{"formula": "Si(100)-(2×1), with one OH and one H on each dimer, and every OH on the same side of the row", "case": "N atom (in a molecule with no bond to the surface; bonded to 3 H; accepting an H bond from O, donating an H bond to O) of intact adsorbed NH3, coverage 0.85 per nm²", "xc": "r2SCAN+rVV10", "remark": "the surface is metastable, as it has a lower form", "shortest N–H bond length [Å]": 1.01, "longest N–H bond [Å]": 1.02, "d(H···A) of the H-bond accepted from O [Å]": 1.65, "d(H···O) of the donated H-bond [Å]": 2.02, "z − z(top heavy atom of the adsorbate-free surface) [Å]": 0.8}